Computed values

| Compound | Space group | System | Theory | Remark | Result |
|---|---|---|---|---|---|
| Al8 As3 P5 | #38 | - | DFT-PBEsol | - | static dielectric constant ε0 10.9 |
| Ca1 Cd1 Ga3 | #119 | - | OFR2 | - | volume per atom 20.3 Å3/atom |
| As1 F1 O4 Ti1 | #12 | at the lattice parameters of HfAsO₄F | DFT-PBEsol | doubtful | average electron effective mass 3.72 mₑ |
| delafossite ScCuO₂ | #166 | - | DFT-r2SCAN | - | average electron effective mass 0.70 mₑ |